bare Ge(111)-(2×2) surface with adatoms, neutral Al atom on Ge's site, 1.66 nm² cell by HSE06-D3(BJ)//r2SCAN+rVV10 (remark: r2SCAN+rVV10 missed its lab check; may include the trapping of the dopant's carrier) → ΔE_seg(6→adatom), negative = favourable -0.22 eV, E_seg (layer 6 → layer 1, site beneath an adatom), negative if favorable -0.11 eV, ΔE_seg from atomic layer 6 to a threefold site of atomic layer 1 (top layer = 1), negative if favourable 0.24 eV, E_seg(6→2), negative = favourable -0.23 eV, E_seg (layer 6 → layer 3), negative if favorable -0.17 eV